Calculations on a 2D form of TiSnS3Se (#8) (2 layers) with r2SCAN+D3(BJ) yield a cleaving energy of 0.34 J/m².

Calculations on Ba2Pt3Zn6 (#189) with PET-MAD-S 1.6 (machine-learned potential) yield a B_0 of 57 GPa.

With hybrid DFT (HSE06), we obtain for Mg4La2PdPt (#38) an average volume per atom of 23.7 Å3/atom.

Calculations on a neutral vacant Te site in ZrTeSe4 (#12) (36-atom cell) with MS-B86bl (remark: doubtful: the cell, or its vacuum, may be too small for this result) yield a calculated widest DOS gap near the Fermi level E_F of 0.807 eV and a calculated HOMO-LUMO gap of 0.807 eV.

Calculations on the BaCa2Zn2Ga2 (11-20) surface (#166) (11.4 Å film) with DFT (PBEsol) yield a density of states N(E) averaged over approximately E_F ± 0.2 eV of 0.613 states/eV per atom.

Calculations on Mn2Rh3Sb (#164) with DFT (PBEsol) (remark: without LO-TO splitting) yield a highest Γ-point phonon frequency of 227 cm^-1.

Calculations on the NbRhAs2 (100) surface (#62) (8.5 Å film) with DFT-LDA (remark: doubtful: it includes the strain energy of another functional's geometry) yield a surface energy σ of 1.93 J/m².

Calculations on Fr2HCl (#166) with DFT (PBEsol) yield an average volume per atom of 38.1 Å3/atom.